1. monoclinic Ba₂Ca₂MnCoN₄ (#8): r²SCAN average distance d_avg from Co to the 3 nearest atoms 1.908 angstrom, average distance d_avg from Mn to the 3 nearest atoms 1.804 angstrom